Computed values

Q: What does LAK give for HfSi2Ta2 (P4/mbm)?
A: The volume is 17 Å³ per atom.

Task: estimate the PET-MAD-S 1.6 (machine-learned potential) result for In4SnC2Se (P-6m2).
Answer: formation energy 0.5 eV per atom

Task: estimate the DFT (PBEsol) result for UFeS3 (Cmcm).
Answer: density 8.186 g/cm³, mean distance to the nearest neighbour 2.365 Å, lattice constant a 3.630 Å, lattice constant b 10.33 Å, lattice constant c 8.439 Å and mean distance from the S site to its 2 nearest neighbours 2.283 Å

Task: estimate the DFT (r2SCAN) result for Eu2HgSeTe2 (I4/mmm).
Answer: density of states within about 0.2 eV of the Fermi level 1.532 states/eV per atom, spin polarisation near the Fermi level 89.28 % and largest spin moment on one atom 6.417 μB

Q: What does vdW-DF3-opt2 give for Zr2Sn2S7Se (P3m1) (remark: doubtful: it includes the strain energy of another functional's geometry)?
A: The formation energy is -1.1 eV per atom.

Task: estimate the DFT (PBEsol) result for Cd3MgSe3Te (Amm2).
Answer: electron effective mass 0.08 electron masses

Task: estimate the DFT (r2SCAN) result for SiVZr (P-62m).
Answer: density of states within about 0.2 eV of the Fermi level 0.896 states/eV per atom, spin polarisation near the Fermi level 1.33 % and largest spin moment on one atom 1.556 μB

Task: estimate the PBEsol+DMFT result for B19 PtV (+1.2% [100] uniaxial strain).
Answer: largest lasting moment of a d shell in the paramagnet 0.536 μB, largest instantaneous moment of a d shell 1.983 μB and mass enhancement of the quasiparticles 1.528

Q: What does DFT (PBEsol) give for In3Ga5As7Sb (Pm) (on the lattice of In3Ga5P7Sb)?
A: The reflectance at 589 nm is 40.21 %, the refractive index at 589 nm is 4.260, the refractive index at 193 nm is 1.122 and the extinction coefficient at 193 nm is 2.595.

Q: What does DFT (PBEsol) give for Fe4Se5 (Cmcm) (remark: not the ground state)?
A: The density of states within about 0.4 eV of the Fermi level is 1.023 states/eV per atom, the spin polarisation near the Fermi level is -36.64 % and the largest spin moment on one atom is 2.264 μB.

Task: estimate the hybrid DFT (HSE06) result for NaO2Tb (R-3m).
Answer: calculated band gap 4.5 eV

Q: What does AK13 give for F5FrKMn (Pmmm) ([001], [100] shear strain component = +1.8%)?
A: The magnetic moment is 0.0 μB per atom.

Task: estimate the DFT (PBEsol) result for HfTiNbSn (P4mm).
Answer: volume 19 Å³ per atom

Q: What does DFT (PBEsol) give for Ba2Lu2O5 (P4/mmm)?
A: The bulk modulus is 105 GPa.

Q: What does LAK give for CrO4Sc (Cmcm) (remark: doubtful: it includes the strain energy of another functional's geometry)?
A: The energy relative to the I41/amd structure is 24.31 meV/atom.

Task: estimate the hybrid DFT (HSE06) result for Al2In3Sb6Tl (Pmm2).
Answer: calculated smallest direct gap 0.403 eV

Q: What does hybrid DFT (HSE06) give for Ag2BaO3SeSi (Cmm2)?
A: The volume is 18 Å³ per atom.

Q: What does MACE-MPA-0 (machine-learned potential) give for CrFeGeRh (F-43m) (remark: without LO-TO splitting)?
A: The highest zone-center phonon is 202 cm⁻¹.

Q: What does EV93 give for YRh2P2 (P4/nmm) (+2% uniaxial strain along [001], other dimensions held)?
A: The calculated band gap is 0.0 eV.

Q: What does AM05 give for Ge4Ni3Pt3 (Cm)?
A: The calculated band gap is 0.0 eV.

Task: estimate the PET-OMAD-S (machine-learned potential) result for K2LiRb3Sb2 (R-3m).
Answer: shear modulus (Hill average) 7.21 GPa, Young's modulus (Hill average) 18.31 GPa, elastic constant C11 28.16 GPa, elastic constant C12 10.13 GPa, elastic constant C13 2.57 GPa and elastic constant C33 32.32 GPa

Task: estimate the SevenNet-l3i5 (machine-learned potential) result for CuO6SrTe (P-31c).
Answer: volume 14 Å³ per atom

Task: estimate the SevenNet-0 (machine-learned potential) result for AlPtRuTi (I-4m2) (remark: doubtful: it relaxed to a cell whose proportions differ from the given one's by over 8%).
Answer: lowest optical phonon at the zone centre (negative if imaginary) 24.64 cm⁻¹

Q: What does DFT (r2SCAN) give for BaVS3 (Pm-3m) (at 4 GPa) (remark: doubtful)?
A: The magnetic moment is 0.2 μB per atom.

Q: What does DFT (r2SCAN) give for KNa2P (Pmmn)?
A: The volume is 28 Å³ per atom.

Q: What does DFT (PBEsol) give for Gd2S3-type Y2O3 (Pnma) (-3% uniaxial strain along [010])?
A: The energy relative to the unstrained cell is 11.34 meV/atom and the uniaxial stress, positive in tension is -9.615 GPa.

Task: estimate the r2SCAN+D3(BJ) result for Bi4SSeTe4 (Cm).
Answer: hole mass (harmonic mean over directions) 0.283 m_e

Task: estimate the TPSS result for N3Ta2W (P-6).
Answer: calculated band gap 0.0 eV

Task: estimate the MACE-MPA-0 (machine-learned potential) result for CoPtSi4 (R-3m) (remark: without LO-TO splitting).
Answer: highest zone-center phonon 366 cm⁻¹

Q: What does DFT (PBEsol) give for Co7CuNi2 (P3m1) (-1.2% [0001] uniaxial strain)?
A: The density of states within about 0.2 eV of the Fermi level is 0.863 states/eV per atom, the spin polarisation near the Fermi level is -62.81 %, the largest spin moment on one atom is 1.587 μB, the energy relative to the unstrained cell is 1.768 meV/atom and the uniaxial stress, positive in tension is -4.525 GPa.

Q: What does MACE-MPA-0 (machine-learned potential) give for As2O8PbTi (P-3)?
A: The lowest optical phonon at the zone centre (negative if imaginary) is -95.05 cm⁻¹.

Q: What does hybrid DFT (HSE06) give for MoNb7 (P4/mmm) ((110) biaxial strain, ε∥ = +1.5%, ε⊥ = 0)?
A: The calculated band gap is 0.0 eV.